At the PBE+D3(BJ) level, Cd4SO3 [P-43m] shows a maximum phonon frequency at Γ (simulation cell) of 425.3 1/cm and a mixing energy relative to CdO and CdS in the F-43m structure of 41.50 meV atom⁻¹. At the DFT-PBEsol level, SrC2N2S2 [C2/c] shows a maximum phonon frequency at Γ (simulation cell) of 2075 1/cm. At the DFT-r2SCAN level, zinc-blende ZnS [F-43m] shows a maximum phonon frequency at Γ (simulation cell) of 327.0 1/cm. According to DFT-PBEsol, AgCdAsO$_4$ [Cmcm] has a maximum phonon frequency at Γ (simulation cell) of 807.6 1/cm. According to DFT-PBEsol, Ag$_3$CuO$_2$ [R-3m] has a maximum phonon frequency at Γ (simulation cell) of 653.4 1/cm and a mixing energy relative to Cu$_2$O and Ag$_2$O in the Pn-3m structure of -18.75 meV atom⁻¹. At the GFN1-xTB (tight binding) level, GeCSn$_{14}$ [F-43m] shows a maximum phonon frequency at Γ (simulation cell) of 464.7 1/cm and a mixing energy relative to GeSn$_7$ and CSn$_7$ in the P-43m structure of 1.809 meV atom⁻¹. According to DFT-PBE, Hf$_2$LaKO$_6$ [Fm-3m] has a maximum phonon frequency at Γ (simulation cell) of 852.0 1/cm. At the DFT-r2SCAN level, Rb$_2$TeBr$_5$Cl [I4mm] shows a maximum phonon frequency at Γ (simulation cell) of 240.9 1/cm. According to DFT-PBEsol, Pb$_3$Zn [Pm-3m] has a maximum phonon frequency at Γ (simulation cell) of 82.87 1/cm. According to PET-MAD-S 1.6+D3(BJ) (machine-learned potential), Cd2ZnS3 [C2] has a maximum phonon frequency at Γ (simulation cell) of 318.6 1/cm. According to PET-OMAD-S (machine-learned potential), TiZrHf$_2$O$_8$ [P-42m] has a maximum phonon frequency at Γ (simulation cell) of 728.1 1/cm. At the PET-OMat-S (machine-learned potential) level, SiGe [Cmc21] shows a maximum phonon frequency at Γ (simulation cell) of 397.5 1/cm and a mixing enthalpy (reference states: Ge and Si, both in space group P63/mmc) of 26.42 meV atom⁻¹. At the PET-MAD-S 1.6 (machine-learned potential) level, Cd$_3$F$_2$Br$_2$Cl$_2$ [Fmmm] shows a maximum phonon frequency at Γ (simulation cell) of 516.6 1/cm and a mixing energy relative to Cd$_3$F$_2$Br$_4$ and Cd$_3$F$_2$Cl$_4$ in the I4/mmm structure of -1.437 meV atom⁻¹. According to PW91, a sheet of HfZr2S6 has a maximum phonon frequency at Γ (simulation cell) of 331.1 1/cm. At the DFT-PBE level, Sn$_5$Si$_3$ [P-43m] shows a maximum phonon frequency at Γ (simulation cell) of 314.9 1/cm, a mixing enthalpy (reference states: Si and Sn, both in space group Fd-3m) of 143.5 meV atom⁻¹, a Hill-averaged shear modulus G$_H$ of 30.92 GPa and a Young's modulus E in the Hill approximation of 76.53 GPa. According to rev-vdW-DF2, SnGe$_3$Se$_4$ [Pm-3m] has a maximum phonon frequency at Γ (simulation cell) of 137.2 1/cm.